DFT results

r²SCAN+U+rVV10 gives Bi₂FePdO₆ (space group P-1, No. 2) a density of 7.69 g/cm³ and an energy above competing phases of 171 meV/atom.
r²SCAN+U predicts that HfTi₂O₅ (space group C2/c, No. 15) has a density of 6.23 g/cm³ and an energy above competing phases of 41 meV/atom.
r2SCAN gives ZnMoN2 (space group P-6m2) a density of 6.90 g/cm³, a cohesive energy of 4.52 eV/atom and a states at Fermi level of 0.122 per eV per atom.
r2SCAN predicts that MnFeAl (space group I4mm, No. 107) has a density of 5.74 g/cm³, a cohesive energy of 3.97 eV/atom and a states at Fermi level of 1.086 per eV per atom.
r2SCAN gives Na₃Os₅Pb₂ (space group P-3m1, No. 164) a density of 10.94 g/cm³, an energy above competing phases of 84 meV/atom, a cohesive energy of 4.99 eV/atom and a states at Fermi level of 0.53 per eV per atom.
r²SCAN+rVV10 gives ScInSe₃ (space group I4₁/amd, No. 141) a density of 4.99 g/cm³, an energy above competing phases of 37 meV/atom and a cohesive energy of 4.28 eV/atom.
r2SCAN gives Ba₇H₁₂ (space group P-6, No. 174) a density of 4.29 g/cm³, an energy above competing phases of 59 meV/atom and a cohesive energy of 2.77 eV/atom.
r2SCAN predicts that CuInSnGeAs₄ (space group I-4, No. 82) has a density of 5.58 g/cm³, an energy above competing phases of 7 meV/atom and a states at Fermi level of 0.00 per eV per atom.
r2SCAN predicts that HfZrMoAu (space group P4/nmm, No. 129) has a density of 12.32 g/cm³, a cohesive energy of 5.65 eV/atom and a states at Fermi level of 0.725 per eV per atom.
r2SCAN gives Y₂Ti₂Si₃ (space group C2/c, No. 15) a density of 4.44 g/cm³, an energy above competing phases of 21 meV/atom, a cohesive energy of 5.34 eV/atom and a states at Fermi level of 0.61 per eV per atom.
r2SCAN gives SrCaRuH₆ (space group F-43m, No. 216) a density of 3.85 g/cm³, an energy above competing phases of 12 meV/atom and a cohesive energy of 3.38 eV/atom.
r²SCAN+U predicts that Co₃ZrO₅ (space group Cm, No. 8) has a density of 5.77 g/cm³ and an energy above competing phases of 112 meV/atom.
r²SCAN+rVV10 gives TlPb2BiTeSe3 (space group Pmmm) a density of 8.31 g/cm³, a cohesive energy of 3.15 eV/atom and a states at Fermi level of 0.198 per eV per atom.
r2SCAN predicts that Co₃Al₄ (space group R-3m, No. 166) has a density of 5.32 g/cm³, an energy above competing phases of 99 meV/atom, a cohesive energy of 4.47 eV/atom and a states at Fermi level of 0.66 per eV per atom.
r2SCAN gives ZrB₈ (space group C2/m, No. 12) a density of 3.96 g/cm³, an energy above competing phases of 135 meV/atom, a cohesive energy of 6.35 eV/atom and a states at Fermi level of 0.13 per eV per atom.
r²SCAN+U gives CuInO3 (space group Pnma) a density of 7.28 g/cm³ and an energy above competing phases of 110 meV/atom.
r²SCAN+rVV10 predicts that magnesium cyanamide (MgCN₂) (space group C2/m, No. 12) has a density of 2.33 g/cm³, an energy above competing phases of 46 meV/atom and a cohesive energy of 5.53 eV/atom.
r2SCAN gives Y₄Fe₃CoB₄ (space group Pmm2, No. 25) a density of 5.68 g/cm³, an energy above competing phases of 241 meV/atom, a cohesive energy of 5.13 eV/atom and a states at Fermi level of 0.38 per eV per atom.
r2SCAN predicts that MnCuGe (space group F-43m, No. 216) has a density of 6.74 g/cm³, an energy above competing phases of 41 meV/atom, a cohesive energy of 3.75 eV/atom and a states at Fermi level of 0.22 per eV per atom.
r2SCAN gives ZnHfO₃ (space group P6₃mc, No. 186) a density of 8.26 g/cm³, an energy above competing phases of 151 meV/atom and a cohesive energy of 6.06 eV/atom.
r2SCAN predicts that Na₂Cd₂OTe₂ (space group P-1, No. 2) (no spin) has a density of 4.92 g/cm³ and a cohesive energy of 2.59 eV/atom.
r2SCAN predicts that Sc₃B (space group P-6m2, No. 187) has a density of 3.18 g/cm³, an energy above competing phases of 15 meV/atom, a cohesive energy of 4.89 eV/atom and a states at Fermi level of 0.63 per eV per atom.
r²SCAN+rVV10 predicts that Sc₂Sn₃N₄ (space group R-3m, No. 166) has a density of 6.08 g/cm³, an energy above competing phases of 207 meV/atom, a cohesive energy of 5.03 eV/atom and a states at Fermi level of 0.12 per eV per atom.
r2SCAN gives Y3CrN5 (space group Pnma) (no spin) a density of 5.03 g/cm³ and a cohesive energy of 5.82 eV/atom.